Calculations on strontium orthovanadate (R-3m, rhombohedral) with r²SCAN (remark: has imaginary modes) yield a phonon ω_min (imaginary modes negative) of -67 cm^-1, a highest phonon frequency ω_max of 973 cm^-1 and a maximum ωLO(Γ) of 973 cm^-1.
With r²SCAN, we obtain for fresnoite-type barium titanium germanate (P4bm, tetragonal) (remark: has imaginary modes) a phonon ω_min (imaginary modes negative) of -53 cm^-1, a highest phonon frequency ω_max of 942 cm^-1 and a maximum ωLO(Γ) of 935 cm^-1.
With r²SCAN, we obtain for LiScAs2O7 (C2, monoclinic) (remark: has imaginary modes) a phonon ω_min (imaginary modes negative) of -44 cm^-1, a highest phonon frequency ω_max of 1007 cm^-1 and a maximum ωLO(Γ) of 1007 cm^-1.
Calculations on BiAl(PO4)2 (C2/m) with r²SCAN (remark: has imaginary modes) yield a phonon ω_min (imaginary modes negative) of -72 cm^-1, a highest phonon frequency ω_max of 1270 cm^-1 and a maximum ωLO(Γ) of 1270 cm^-1.
With r²SCAN+rVV10, we obtain for GaAlP2S8 (P222) (remark: has imaginary modes) a phonon ω_min (imaginary modes negative) of -15 cm^-1, a highest phonon frequency ω_max of 597 cm^-1 and a maximum ωLO(Γ) of 597 cm^-1.
With r²SCAN, we obtain for BaSnNb2O8 (C2/m) (remark: has imaginary modes) a phonon ω_min (imaginary modes negative) of -43 cm^-1, a highest phonon frequency ω_max of 943 cm^-1 and a maximum ωLO(Γ) of 943 cm^-1.
With r²SCAN, we obtain for Ba3RuO7 (P4/mbm, tetragonal) (remark: has imaginary modes) a phonon ω_min (imaginary modes negative) of -117 cm^-1.
Calculations on Ba2Ag2ZnO2Se2 (I4/mmm, tetragonal) with r²SCAN (remark: has imaginary modes) yield a phonon ω_min (imaginary modes negative) of -293 cm^-1, a highest phonon frequency ω_max of 465 cm^-1 and a maximum ωLO(Γ) of 406 cm^-1.
With r²SCAN+rVV10, we obtain for ordered SnTe0.75Se0.25 (Cmmm, orthorhombic) (remark: has imaginary modes) a phonon ω_min (imaginary modes negative) of -52 cm^-1.
With r²SCAN, we obtain for Sr2PtTiO6 (I4/m, tetragonal) (remark: has imaginary modes) a phonon ω_min (imaginary modes negative) of -28 cm^-1 and a highest phonon frequency ω_max of 831 cm^-1.
Calculations on Sr4Bi2O (I4/mmm) with r²SCAN+rVV10 (remark: has imaginary modes) yield a phonon ω_min (imaginary modes negative) of -42 cm^-1, a highest phonon frequency ω_max of 387 cm^-1 and a maximum ωLO(Γ) of 328 cm^-1.
Calculations on TmCuSn (P63/mmc, hexagonal) with r²SCAN (remark: has imaginary modes) yield a phonon ω_min (imaginary modes negative) of -109 cm^-1 and a highest phonon frequency ω_max of 221 cm^-1.